compound	symmetry	case	theory	remark	result
barium ruthenium arsenide BaRuAs	P4/nmm, No. 129	biaxially strained by +2% in the (001) plane, cell otherwise fixed	OFR2	-	DOS within ~0.2 eV of EF 0.653 states/eV per atom; strain energy 8.993 meV/atom; average in-plane stress (σxx + σyy)/2 (tensile > 0) 2.540 GPa
niobium tungsten selenide NbWSe₄	Cm, No. 8	-	BEEF-vdW	-	DOS within ~0.2 eV of EF 0.458 states/eV per atom
intermetallic SrMgZnGa₂	I4̄m2, No. 119	-	optB88-vdW	-	DOS within ~0.2 eV of EF 0.425 states/eV per atom; shear modulus (VRH average) 32.92 GPa; isotropic Young's modulus in the Voigt–Reuss–Hill (VRH) scheme 80.74 GPa; second-order elastic constant C11 89.18 GPa; second-order elastic constant C12 23.87 GPa; second-order elastic constant C13 32.70 GPa
Mn3Al2Sn	P-3m1	-	r2SCAN+SOC	-	DOS within ~0.2 eV of EF 0.575 states/eV per atom; maximum local spin moment 3.340 Bohr magnetons; maximum on-site orbital magnetic moment (absolute value) 0.024 Bohr magnetons
ordered InAs₀.₂Sb₀.₈	R3m, No. 160	at the lattice parameters of Ga₅AsSb₄	r2SCAN+SOC	-	DOS within ~0.2 eV of EF 0.014 states/eV per atom
silver tantalum selenide AgTaSe₃	Cmcm, No. 63	-	DFT-PBEsol	-	DOS within ~0.2 eV of EF 0.096 states/eV per atom; shear modulus (VRH average) 33.98 GPa; isotropic Young's modulus in the Voigt–Reuss–Hill (VRH) scheme 89.66 GPa; ν_VRH 0.319; speed of sound (longitudinal, polycrystalline) 3.879 km s⁻¹; transverse wave speed cT in a polycrystalline solid 1.998 km s⁻¹
intermetallic V₅Cu	Cmmm, No. 65	-	WC	-	DOS within ~0.2 eV of EF 1.054 states/eV per atom
intermetallic WRh	Pmma, No. 51	biaxially strained by +2.4% in the (010) plane, cell otherwise fixed	r2SCAN+SOC	-	DOS within ~0.2 eV of EF 0.758 states/eV per atom; Fermi velocity averaged over the Fermi surface 4.884 10⁵ m/s; strain energy 37.67 meV/atom; average in-plane stress (σxx + σyy)/2 (tensile > 0) 16.10 GPa
strontium iridium boride SrIr₂B₂	Fddd, No. 70	-	DFT-PBEsol	-	DOS within ~0.2 eV of EF 0.173 states/eV per atom
intermetallic InCu₂Sn₄	R3̄m, No. 166	-	HSE12	-	DOS within ~0.2 eV of EF 0.317 states/eV per atom
ordered Ge₀.₅Si₂.₅C	P3m1, No. 156	-	DFT-r2SCAN	-	DOS within ~0.2 eV of EF 0.178 states/eV per atom
intermetallic ZnPd₂Cu	Fm3̄m, No. 225	under biaxial strain of -0.8% in the (110) plane	WC	-	DOS within ~0.2 eV of EF 0.174 states/eV per atom; Fermi velocity averaged over the Fermi surface 9.493 10⁵ m/s
Al₄Se₃S₂	C2/m, No. 12	-	HSE12s	-	DOS within ~0.2 eV of EF 0.213 states/eV per atom
MoB3	R-3m	-	vdW-DF3-opt2	-	DOS within ~0.2 eV of EF 0.118 states/eV per atom
V6CoSe2	P-62m	on the lattice of Ti6CoSe2	DFT-r2SCAN	doubtful	DOS within ~0.2 eV of EF 0.894 states/eV per atom; spin polarisation of the electronic states near the Fermi level -5.92 %
Hf2RuCu	Fm-3m	-	optB88-vdW	-	DOS within ~0.2 eV of EF 0.751 states/eV per atom; Fermi velocity averaged over the Fermi surface 3.752 10⁵ m/s
tantalum monoboride	Cmcm, No. 63	under biaxial strain of -0.8% in the (001) plane	HSEsol	-	DOS within ~0.2 eV of EF 0.181 states/eV per atom; Fermi velocity averaged over the Fermi surface 7.561 10⁵ m/s; strain energy 2.939 meV/atom; average in-plane stress (σxx + σyy)/2 (tensile > 0) -5.510 GPa
intermetallic VZn₃	Pm3̄m, No. 221	-	WC	-	DOS within ~0.2 eV of EF 0.487 states/eV per atom; Fermi velocity averaged over the Fermi surface 3.686 10⁵ m/s
aluminum tantalum carbide Al₂TaC₃	P3̄m1, No. 164	-	DFT (LDA)	-	DOS within ~0.2 eV of EF 0.305 states/eV per atom
calcium silver antimonide CaAg₄Sb₂	R3̄m, No. 166	-	OFR2	-	DOS within ~0.2 eV of EF 0.157 states/eV per atom
intermetallic WNi₂	Immm, No. 71	under biaxial strain of +2% in the (001) plane	r2SCAN+rVV10	-	DOS within ~0.2 eV of EF 0.575 states/eV per atom; Fermi velocity averaged over the Fermi surface 4.428 10⁵ m/s; strain energy 15.56 meV/atom; average in-plane stress (σxx + σyy)/2 (tensile > 0) 10.12 GPa
Zr4CdSiC2	P-6m2	on the lattice of Zr4InSiC2	DFT-r2SCAN	-	DOS within ~0.2 eV of EF 0.442 states/eV per atom
intermetallic Mo₆RuAl	Pm3̄, No. 200	-	DFT-HSE06	doubtful: the average over energy may be far from the value at the Fermi level itself, and can even change the other way	DOS within ~0.2 eV of EF 0.941 states/eV per atom
Y₂Fe₄Si₃Ge	Amm2, No. 38	under biaxial strain of +1.2% in the (001) plane	WC	-	DOS within ~0.2 eV of EF 0.780 states/eV per atom
intermetallic Rh₃PtGa₂	P2/m, No. 10	-	DFT-r2SCAN	-	DOS within ~0.2 eV of EF 0.660 states/eV per atom
intermetallic HfTi₂	P6̄2m, No. 189	-	HISS	-	DOS within ~0.2 eV of EF 0.494 states/eV per atom
MnInAl	P42/mmc	-	DFT-r2SCAN	not the ground state	DOS within ~0.2 eV of EF 0.466 states/eV per atom; spin polarisation of the electronic states near the Fermi level -15.65 %; maximum local spin moment 3.299 Bohr magnetons
intermetallic W₈Hg	I4/mmm, No. 139	-	SG4	-	DOS within ~0.2 eV of EF 0.739 states/eV per atom
scandium zirconium nitride Sc₂ZrN₃	Immm, No. 71	-0.5% [010] uniaxial strain	AM05	-	DOS within ~0.2 eV of EF 0.189 states/eV per atom
intermetallic ScYPt₂	P4/mmm, No. 123	-	HSEsol+SOC	-	DOS within ~0.2 eV of EF 0.452 states/eV per atom; Fermi velocity averaged over the Fermi surface 7.648 10⁵ m/s
intermetallic PtAu	P4/nmm, No. 129	-	DFT-PBEsol	-	DOS within ~0.2 eV of EF 0.974 states/eV per atom; Fermi velocity averaged over the Fermi surface 3.841 10⁵ m/s; Drude ħω_p (rms average over x, y and z) 5.874 eV; in-plane Drude plasma frequency 6.339 eV; ωp ∥ c 4.810 eV; (ρλ)_avg over directions 7.921 10⁻¹⁶ Ω m²
Pd3Zn2Al	Cmmm	on the lattice of Cu3Zn2Al	DFT-r2SCAN	-	DOS within ~0.2 eV of EF 0.346 states/eV per atom